HSE12s+SOC predicts that the (110) surface plane of Sc₂IrAg [Fm3̄m] (d_slab = 4.6 Å) has a near-Fermi-level density of states (DOS, window half-width ≈ 0.2 eV) of 0.627 states/eV per atom.

GGA-PBEsol gives the (100) surface plane of RuCoSi₂ [P2₁] (d_slab = 9.1 Å) a near-Fermi-level density of states (DOS, window half-width ≈ 0.2 eV) of 0.484 states/eV per atom and a maximum site-projected spin moment of 0.000 μB.

HISS gives Sr4Sb2N [I4/mmm] a near-Fermi-level density of states (DOS, window half-width ≈ 0.2 eV) of 0.509 states/eV per atom.

r2SCAN-L gives Pd₂CuIn [I4/mmm] a near-Fermi-level density of states (DOS, window half-width ≈ 0.2 eV) of 0.247 states/eV per atom and an average electron speed at the Fermi level of 10.21 10⁵ m/s.

r²SCAN predicts that the (112̄0) surface plane of KPtF₆ [R3̄] (d_slab = 3.7 Å) has a near-Fermi-level density of states (DOS, window half-width ≈ 0.2 eV) of 1.710 states/eV per atom.

HSE12 predicts that the (101) surface plane of Hf₂Rh₂Au [P4/mbm] (d_slab = 10.3 Å) (remark: doubtful) has a near-Fermi-level density of states (DOS, window half-width ≈ 0.2 eV) of 0.413 states/eV per atom.

GGA-PBEsol gives Hf₄ZrC₅ [I4/m] a near-Fermi-level density of states (DOS, window half-width ≈ 0.2 eV) of 0.138 states/eV per atom.

WC predicts that Pd₄AuCu [P4/mmm] has a near-Fermi-level density of states (DOS, window half-width ≈ 0.2 eV) of 1.321 states/eV per atom.

GGA-PBEsol gives InSn₃Se₄ [P4/mmm] a near-Fermi-level density of states (DOS, window half-width ≈ 0.2 eV) of 0.215 states/eV per atom, a polycrystalline shear modulus in the Voigt-Reuss-Hill approximation of 24.81 GPa, a Young's modulus (Voigt–Reuss–Hill average) of 64.83 GPa, a C11 of 92.58 GPa, a C12 of 60.28 GPa and a C13 of 18.06 GPa.

GGA-PBEsol predicts that Ru₃Pt₂Ni [Cm] has a near-Fermi-level density of states (DOS, window half-width ≈ 0.2 eV) of 1.204 states/eV per atom, a polycrystalline shear modulus in the Voigt-Reuss-Hill approximation of 123.1 GPa, a Young's modulus (Voigt–Reuss–Hill average) of 325.0 GPa, a Poisson's ratio (Voigt–Reuss–Hill average) of 0.320, a polycrystalline longitudinal elastic wave velocity vl of 5.495 km s⁻¹ and a speed of sound (shear waves, polycrystal) of 2.825 km s⁻¹.

GGA-PBEsol gives the (101) surface plane of MgSc₄Al₅ [P4/mmm] (d_slab = 9.3 Å) a near-Fermi-level density of states (DOS, window half-width ≈ 0.2 eV) of 0.899 states/eV per atom.

GGA-PBEsol gives the (110) surface plane of Mg₄Pt₅Cu [P4/mmm] (d_slab = 8.3 Å) (remark: doubtful) a near-Fermi-level density of states (DOS, window half-width ≈ 0.2 eV) of 0.355 states/eV per atom.

GGA-PBEsol gives ErAuSn [P6₃mc] a near-Fermi-level density of states (DOS, window half-width ≈ 0.2 eV) of 2.708 states/eV per atom, a spin polarisation in the vicinity of the Fermi level of -89.44 % and a maximum site-projected spin moment of 2.537 μB.

optB88-vdW gives a thin film exposing the (100) face of SrIrNiSb₂ (~11 Å thick, indexed on the ordered crystal's axes) a near-Fermi-level density of states (DOS, window half-width ≈ 0.2 eV) of 0.657 states/eV per atom.

HSE predicts that the (010) surface of In2AlSb3 [Cm] (8.6 Å film) has a near-Fermi-level density of states (DOS, window half-width ≈ 0.2 eV) of 0.349 states/eV per atom.

r²SCAN gives a thin film exposing the (110) face of ZrPd₂In (about 7 Å thick, with gallium in place of the outermost indium) (remark: doubtful) a near-Fermi-level density of states (DOS, window half-width ≈ 0.2 eV) of 0.637 states/eV per atom.

HSE predicts that the (001) surface plane of TaTi₂O₆ [P4₂/mnm] (d_slab = 13.4 Å) has a near-Fermi-level density of states (DOS, window half-width ≈ 0.2 eV) of 0.099 states/eV per atom, a spin polarisation in the vicinity of the Fermi level of 98.80 % and a maximum site-projected spin moment of 0.570 μB.

r2SCAN+D3(BJ) gives the (11-20) surface of TiNb2Ru3 [P-3m1] (8.8 Å film) (remark: doubtful) a near-Fermi-level density of states (DOS, window half-width ≈ 0.2 eV) of 0.584 states/eV per atom.

rev-vdW-DF2 predicts that a sheet of CoRe2O8 [P-3m1] (2 layers) has a near-Fermi-level density of states (DOS, window half-width ≈ 0.2 eV) of 0.462 states/eV per atom, a spin polarisation in the vicinity of the Fermi level of -100 % and a maximum site-projected spin moment of 2.559 μB.

rev-vdW-DF2 predicts that the (001) surface of FeAlGe [P4/nmm] (21.9 Å film) has a near-Fermi-level density of states (DOS, window half-width ≈ 0.2 eV) of 0.564 states/eV per atom.

GGA-PBEsol gives the (100) surface plane of CoPdNi [C2/m] (d_slab = 10.6 Å) a near-Fermi-level density of states (DOS, window half-width ≈ 0.2 eV) of 1.057 states/eV per atom, a spin polarisation in the vicinity of the Fermi level of -72.01 % and a maximum site-projected spin moment of 1.915 μB.

GGA-PBEsol gives TiNb₂Si₆ [C222] a near-Fermi-level density of states (DOS, window half-width ≈ 0.2 eV) of 0.256 states/eV per atom, a polycrystalline shear modulus in the Voigt-Reuss-Hill approximation of 142.5 GPa, a Young's modulus (Voigt–Reuss–Hill average) of 336.9 GPa, a Poisson's ratio (Voigt–Reuss–Hill average) of 0.182, a polycrystalline longitudinal elastic wave velocity vl of 8.377 km s⁻¹ and a speed of sound (shear waves, polycrystal) of 5.222 km s⁻¹.

GGA-PBEsol predicts that a (10-10) film of YPt2Sn (about 12 Å thick, with Pd for the outermost Pt) has a near-Fermi-level density of states (DOS, window half-width ≈ 0.2 eV) of 0.387 states/eV per atom.

PBEsol+U gives NpOSe [P4/nmm] (remark: doubtful) a near-Fermi-level density of states (DOS, window half-width ≈ 0.2 eV) of 1.036 states/eV per atom and a spin polarisation in the vicinity of the Fermi level of 73.68 %.